Computed values

[HSE06 hybrid DFT] MgCd2Hg2Te5 (F222, #22): calculated largest energy gap near the Fermi level = 0.987 eV, calculated E_gap (HOMO-LUMO) = 0.987 eV
[evGW@r2SCAN] hexagonal YGaO3 (P63cm, #185): calculated largest energy gap near the Fermi level = 5.478 eV, calculated E_gap (HOMO-LUMO) = 5.478 eV